{"compound": "a-InGaZnO (In:Ga:Zn = 1:1:2)", "system": "O atom (bonded to 1 In, 1 Ga and 2 Zn at 1.84 to 2.33 Å), no defects, quench #8", "method": "DFT-r2SCAN", "remark": "such values missed their lab check; a learned potential made the glass; the sign means little, as η is near 1", "¹⁷O QCC (C_Q) [MHz]": -3.33, "η (EFG)": 0.98}
{"compound": "reaction Ni(tmeda)Cl2* → NiCl2* + tmeda* on Ni/Si-terminated NiSi(111) precovered with 2.6 H per nm²", "system": "1.54 nm² cell, tmeda: tetramethylethylenediamine", "method": "harmonic transition-state theory on RPBE//rev-vdW-DF2", "remark": "an adsorbed state may be short-lived; the path may rise further; only an estimate, as no saddle converged; may be too fast, as any rise to the separated fragments isn't counted; may be bound too weakly, as this method favours another spin", "log10(k1/s⁻¹), forward step, T = 200 °C": 10.2, "log10(k1/s⁻¹), forward step, T = 300 °C": 10.6, "log10(k1/s⁻¹), forward step, T = 400 °C": 10.9}
{"compound": "cubic diamond (carbon)", "system": "N–O complex (N_{C}–O_{C}), charge 0, spin 1/2, about Cs symmetry, nucleus: C with 4 C at 1.47 to 1.55 Å, 1.47 Å from the atom with the most spin, mean of 2 alike", "method": "DFT-HSE06", "smallest-magnitude principal value of the ¹³C hyperfine tensor [MHz]": -27.4, "middle principal component of the carbon-13 HFC tensor (ordered by magnitude) [MHz]": -30.3, "principal ¹³C hyperfine coupling constant of largest magnitude [MHz]": -31.2, "core contribution to A_iso(¹³C) [MHz]": 3.73}
{"compound": "GaN (0001) (otherwise H-covered, in-plane strain: +3.0%)", "system": "reaction NH3(g) + CH3* → NH2* + CH4(g) (exchange with a surface group; the molecule's H atom bonds to the surface group's C atom, and the rest of the molecule stays on the surface) at a surface Ga atom, θ_H = 0.75 ML, neighbouring Ga site occupied by H, cell area 1.11 nm²", "method": "HSE06-D3(BJ)//r2SCAN+rVV10", "remark": "not checked against measurements", "surface reaction barrier from the adsorbed reactant, E_act [eV]": 1.57, "apparent barrier referenced to separated reactants [eV]": -0.33, "Ea,rev (from adsorbed products) [eV]": 0.29}
{"compound": "SiO₂ (amorphous, surface OH: 4.1 nm⁻²)", "system": "gain peak (mostly the wag of CH2 bonded to C and Si) in the infrared difference spectrum (after less before, reacting groups only, field normal to the surface, 20 cm-1 line width) of the step O-H* + O-Si(nPr)Cl2* → (O)2Si(nPr)Cl* + HCl (earlier: Si(nPr)Cl3 binds at O-H and loses Cl as HCl), cell area 1.5 nm²", "method": "r2SCAN+rVV10", "remark": "not checked against measurements; one small patch, and a learned potential made the glass; the product may have lower forms", "IR intensity gained per cell (single-line equivalent at equal height) [km/mol]": 8.9}
{"compound": "SiO₂ film on (11̄00)-oriented 4H-SiC", "system": "C atom (bonded to 1 C at 1.55 Å and 3 Si at 1.93 to 1.96 Å; bonded to the added C; 1.1 Å into the 4H-SiC from the interface) at interstitial C (charge 0; 0.9 Å into the 4H-SiC from the interface) in a stack", "method": "r2SCAN ΔSCF on HSE06 geometries", "remark": "atoms' shifts narrowly missed their lab check; one small model of the interface; includes a wider rearrangement of the stack; atoms move off their sites", "C 1s binding energy minus its average over interior sites of the 4H-SiC without the defect [eV]": 0.99}
{"compound": "reaction Cu(P(CH3)3)(acac)(g) + 3 Al(C2H5)3(g) → CuAl2(s) + Al(C2H5)2(acac)(g) + P(CH3)3(g) + 7/2 C2H4(g) + 7/2 C2H6(g)", "system": "acac: acetylacetonate", "method": "ωB97M-V with measured sublimation enthalpies and rev-vdW-DF2's formation energy of the solid", "remark": "this method missed its lab check", "ΔH_rxn(298 K) [eV]": -2.23}
{"compound": "Ge monovacancy near the interface between GeO₂ and Ge(001)", "system": "depth 7.9 Å in Ge (interface 1), site coordinated by 4 Ge", "method": "DFT-HSE06", "remark": "one site in one model; one charge is only metastable; not converged with the cell's size; this method missed its lab check", "Fermi energy relative to the Ge VBM at which charge states +1 and 0 are equally stable [eV]": -0.36, "thermodynamic transition level (+1/0), energy below the conduction band minimum of Ge [eV]": 1.02, "trap energy ET − EV for the +1/0 transition, with respect to the a-GeO₂ valence band [eV]": 3.17, "(+1/0) charge transition level below the CBM of amorphous GeO₂ [eV]": 2.02, "Fermi energy relative to the Ge VBM at which charge states -2 and -3 are equally stable [eV]": 0.69, "thermodynamic transition level (-2/-3), energy below the conduction band minimum of Ge [eV]": -0.02}
{"compound": "amorphous In-Ga oxide (In:Ga = 1:1)", "system": "O atom (bonded to 1 In and 2 Ga; 3.65 Å from the defect) at an O vacancy holding one H (charge -1; as H on metal; the missing O was bonded to 4 In; nearest metals In at 2.0 Å, In at 2.1 Å, In at 2.3 Å, In at 2.4 Å and In at 3.8 Å)", "method": "LAK on r2SCAN geometries", "remark": "such values missed their lab check; a learned potential made the glass; it may ionize in a larger cell; metals trap two of the electrons, and in HSE06 such forms are almost never as stable as charge +1", "¹⁷O QCC (C_Q) [MHz]": 3.29}
{"compound": "a-InGaZnO (In:Ga:Zn = 1:4:1)", "system": "Ga atom (bonded to 4 O at 1.82 to 1.87 Å), no defects, quench #3", "method": "HSE06 on r2SCAN geometries", "remark": "such values missed their lab check; a learned potential made the glass", "⁷¹Ga quadrupolar coupling constant C_Q [MHz]": 16.3}
{"compound": "HZO (HfZrO₄)", "space_group": "Pc", "system": "Au-on-Hf substitution, spin state with total moment 1 μB for defect charge -2 and 0 μB for defect charge -3", "method": "DFT-r2SCAN", "remark": "it has rearranged away from the named sites; the host also self-traps holes; such energies were too low in their lab check", "vertical photoluminescence energy for hole capture at charge -3 [eV]": 1.05, "vertical photoionisation energy for hole release from charge state -2 [eV]": 3.92}
{"compound": "cassiterite (tin dioxide)", "system": "Tc-on-Sn substitution, charge +1, spin 1, about C2h symmetry, nucleus: O with 3 Sn at 2.05 to 2.08 Å, 3.79 Å from the atom with the most spin, mean of 4 alike", "method": "PBEsol on HSE06 geometries", "¹⁷O isotropic hyperfine coupling constant [MHz]": -6.40, "electron–nuclear dipolar coupling constant T for ¹⁷O (A∥ = A_iso + 2T) [MHz]": -0.81, "nuclear quadrupole coupling constant of ¹⁷O [MHz]": 6.57, "spin density integrated over the atom's Voronoi cell [electrons]": 0.014}
{"compound": "amorphous In-Zn oxide (In:Zn = 2:1)", "system": "In atom (bonded to 5 O at 2.09 to 2.15 Å), defect-free, quenched sample 6", "method": "DFT-r2SCAN", "remark": "such values missed their lab check, which had only other elements; a learned potential made the glass", "QCC C_Q for In-115 [MHz]": 133, "η (EFG)": 0.49}
{"compound": "aqueous conversion of [Bi(C2H5O7P2)(H2O)4] (roughly pentagonal bipyramidal, singlet, ligand bound by 1 alcohol O and 2 phosphoryl O, protonated at phosphoryl O ×2) to [Bi(C2H5O7P2)(H2O)5] (dodecahedral, singlet, ligand bound by 3 phosphoryl O, protonated at alcohol O and phosphoryl O)", "system": "balanced by liquid water; ligand, in any protonation state: 1-hydroxyethane-1,1-diphosphonate", "method": "ωB97M-V/SMD//B3LYP-D4 with no outer waters", "remark": "not checked against measurements", "standard Gibbs energy change at 25 °C [kJ/mol]": 7.8}
{"compound": "clean (111) surface of copper", "system": "O atom (in C4O4W; bonded to C; one of 4 alike) of the adsorbed product of the step W(CO)5* → W(CO)4* + CO* (earlier: W(CO)6 dissociates at its bond to CO), surface concentration Γ = 1.14 nm⁻²", "method": "PBEsol ΔSCF on r2SCAN+rVV10 geometries", "remark": "its lab check passed, but had no case like this; the product may have lower forms", "O 1s binding energy (referenced to the Fermi level, calibrated to one measured line) [eV]": 531.62}
{"compound": "β-Ga2O3", "space_group": "C2/m", "system": "Al on Ga's site, tetrahedral Ga site, neutral", "method": "r2SCAN + T-matrix", "remark": "not checked against measurements", "lowest-lying phonon scattering resonance frequency, phase-shift derived, sharp or broad [THz]": 5.8}
{"compound": "trinickel silicide (Ni₃Si)", "space_group": "Pm3̄m", "system": "Sn-on-Ni substitution, element-rich limits at μi = μi(pure element) or where a vacancy formation energy reaches zero, other compounds neglected", "method": "DFT-r2SCAN", "remark": "not checked against measurements", "dissolution energy of Sn from bulk Sn (Ni-rich) [eV]": 1.97, "dissolution energy of Sn from bulk Sn (Si-rich) [eV]": 1.39}
{"compound": "Ru(0001), with a quarter layer of O in hcp hollows (2×2)", "system": "surface Ru atom (bonded to 9 Ru, and to I of the adsorbate; 1.2 Å below the adsorbate-free surface's top heavy atom; one of 3 alike) beside intact adsorbed SiI4, coverage 0.99 per nm²", "method": "PBEsol ΔSCF on r2SCAN+rVV10 geometries", "remark": "its lab check passed, but had no case like this; at best metastable, as a reacted form is lower", "Ru 3d5/2 binding energy (referenced to the Fermi level, calibrated to one measured line) [eV]": 279.68, "ruthenium 3d5/2 core-electron binding energy shift (ΔCEBE) from the same level in the substrate [eV]": -0.31}
{"compound": "gas-phase insertion Pt(MeCp)(CH3)3 + GeH2 → Pt(GeH2CH3)(MeCp)(CH3)2", "method": "PBE0-D3(BJ)//ωB97X-D3(BJ)", "remark": "the same calculation in ωB97M-V missed its lab check on transition metals' reaction enthalpies", "ΔH of reaction at 298 K [kJ/mol]": -275.8}
{"compound": "a-GaZnO (Ga:Zn = 1:5)", "system": "O atom (of a hydroxyl; neighbours Zn at 2.01 Å (which has 4 O), Zn at 2.05 Å (4 O), Zn at 2.16 Å (4 O); H at 1.002 Å; 1.0 Å from the defect) at interstitial H (charge +1; as a hydroxyl; nearest metals Zn at 2.3 Å, Zn at 2.3 Å, Zn at 2.4 Å, Zn at 2.6 Å and Zn at 2.9 Å)", "method": "DFT-r2SCAN", "remark": "such values missed their lab check; a learned potential made the glass", "¹⁷O QCC (C_Q) [MHz]": -3.93, "η (EFG)": 0.38}
{"compound": "m-zirconia", "system": "Cl–Sr complex (Cl_{O}–Sr_{Zr}), charge -2, spin 1/2, on the O site with 3 Zr at a mean 2.09 Å, about C1 symmetry, nucleus: Zr with 7 O at 2.05 to 2.27 Å, 5.57 Å from the atom with the most spin", "method": "PBEsol on HSE06 geometries", "spin density integrated over the atom's Voronoi cell [electrons]": 0.007}
{"compound": "zirconium disilicide (ZrSi₂)", "space_group": "Cmcm", "system": "vacancy-assisted Cu migration, Zr-site substitution with a V_Zr partner, c < a < b setting", "method": "DFT-r2SCAN", "remark": "not checked against measurements; activation energies built on it missed their lab check", "migration barrier Em (∥ [100]) [eV]": 3.16, "upper-bound migration barrier for diffusion in the (010) plane [eV]": 3.46, "upper bound on the 3D migration barrier [eV]": 5.37, "energy of the highest solute–vacancy exchange transition state above the lowest-energy solute–vacancy pair [eV]": 3.16}
{"compound": "γ-polytype InSe (R3m) where Zn occupies 6.25% of the In sites, dopant density 1.1 × 10²¹ cm⁻³", "system": "bulk layered, fixed cell of the undoped crystal (r2SCAN+rVV10), periodic neutral dopants, lower-half site (along z) with 3 Se and 1 In nearest neighbors, 3m site, SOC excluded", "method": "TASK on r2SCAN+rVV10 geometries", "remark": "not checked against measurements; another form is close in energy, and other methods may prefer it", "valence band maximum relative to the Fermi level [eV]": 0.351, "E_CBM − EF [eV]": 1.740}
{"compound": "silicon (Si)", "system": "S–Te complex (S_{Si}–Te_{Si}), spin state with total moment 0 μB for defect charge +2 and 1 μB for defect charge +1", "method": "DFT-r2SCAN", "remark": "depends on the cell's size; such values missed their lab check", "emission FWHM at 0 K for electron capture in charge state +2 [eV]": 0.05, "0 K emission peak width (FWHM) for capture of a VBM hole by the +1 charge state [eV]": 0.06}
{"compound": "F-terminated amorphous HfO₂ (6.7 F nm⁻²)", "system": "C atom (bonded to H and 2 O) of intact adsorbed HCOOH, surface concentration Γ = 0.84 nm⁻²", "method": "HSE06 ΔSCF on r2SCAN+rVV10 geometries", "remark": "its lab check passed, but had no case like this; one small patch, and a learned potential made the glass; the surface is metastable, as it has a lower form; at best metastable, as a reacted form is lower; a bond of the surface opens; less sure, as electrons probably drifted into a level that the hole pulls down", "C 1s BE (vs. E_vac of the adsorbate-free surface, one-point calibration to experiment) [eV]": 295.45}
{"compound": "zinc oxide (ZnO)", "system": "Rh-on-Zn substitution, charge +1, spin 1, about C3v symmetry, nucleus: Rh with 5 O at 2.04 to 2.08 Å, part of the defect and with the most spin", "method": "DD-PBE0 on HSE06 geometries", "remark": "transition-metal guests' couplings missed their lab check; the orbital term is left out, and may be large", "isotropic ¹⁰³Rh hyperfine coupling a [MHz]": 55.0, "anisotropic ¹⁰³Rh hyperfine constant b (A∥ = a + 2b) [MHz]": 24.7}
{"compound": "O-covered CoSi₂(111), Si-Co-Si trilayer terminated (16.4 O per nm², starting from the bare surface)", "system": "1.10 nm² surface cell", "method": "rev-vdW-DF2//r2SCAN+rVV10", "remark": "a rebuilt layer, which a real surface needn't reach; the slab may be too thin", "Φ [eV]": 5.46, "shift in work function (ΔΦ) caused by the surface modification [eV]": 0.16}
{"compound": "gaseous Rh(CH3O)2Cl", "method": "r2SCAN-D4//ωB97X-D3(BJ)", "singlet–triplet gap (ET − ES) [kJ/mol]": 10.2}
{"compound": "vacant indium site near the boundary between the Al₂O₃ overlayer and arsenic-terminated In₀.₅Ga₀.₅As(001)", "system": "8.4 Å toward the In₀.₅Ga₀.₅As interior from interface 2, at the lower, As-terminated (001) face of In₀.₅Ga₀.₅As against Al₂O₃, 4 As neighbour shell", "method": "DFT-HSE06", "remark": "one site in one model; one charge is only metastable; this method missed its lab check", "-2/-3 CTL relative to the In₀.₅Ga₀.₅As VBM [eV]": 0.60, "Ec − E(-2/-3), In₀.₅Ga₀.₅As [eV]": -0.08, "trap energy ET − EV for the -2/-3 transition, with respect to the a-Al₂O₃ valence band [eV]": 4.18, "(-2/-3) charge transition level below the CBM of amorphous Al₂O₃ [eV]": 1.25}
{"compound": "α-AlF₃(011̄2) at its sixfold-coordinated site", "system": "reaction Al(DME)* + 3 F* → Al vacancy + AlF3(DME)(g) (DME = 1,2-dimethoxyethane) at a top Al atom (originally bonded to 6 F), 1.92 nm² surface cell", "method": "RPBE//r2SCAN+rVV10", "remark": "not checked against measurements", "energy cost of releasing the etch product from the surface into the gas phase [eV]": 2.92}
{"compound": "aluminum (Al)", "space_group": "Fm3̄m", "system": "In randomly substituted for Al, concentration of 5.8 per 100 host sites", "method": "LDA on PBEsol geometries", "g(EF), electronic density of states per atom at the Fermi level [states/(eV atom)]": 0.42}
{"compound": "clean (0001) surface of Co", "system": "reaction BH3 → BH2* + H* (dissociative adsorption), 0.84 nm² surface cell", "method": "r2SCAN+rVV10", "q_Bader of the reacting Co atom at the TS [e]": -0.02, "q_Bader of the reacting B atom at the TS [e]": 0.91, "q_Bader of the reacting H atom at the TS [e]": -0.27}